| Crystal | Functional | Total energy change from the initial state [eV] |
|---|---|---|
| HfO2: monoclinic HfO2 with 1 C and 2 N added, and 2 O removed, structure 663e6f | PBEsol | -3.58 |
| Si: the Si(001) surface with 3 O added, structure 111b45 | r²SCAN | -1.23 |
| ZrO2: monoclinic ZrO2 with 1 C and 1 Y added, and 1 Zr removed, in charge state −1, structure a8faf2 | PBEsol | -0.57 |
| SiO2: α-quartz with 2 C, 1 N and 1 H added, and 2 Si removed, structure 2ba3c6 | PBEsol | -0.14 |
| AlN supercell with 1 extra C, 1 missing Al and 2 missing N (net charge +1, configuration 962850) | PBEsol | -4.35 |
| InP: the InP(110) surface with 2 O, 1 Si and 2 H added, structure 5cbb3e | PBEsol | -2.80 |
| SiC: 4H-SiC with 2 N and 1 H added, and 3 C removed, in charge state +1, structure f11d50 | PBEsol | -0.29 |
| Cu: the Cu(111) surface with 2 C and 3 O added, structure 95de7a | PBEsol | -1.11 |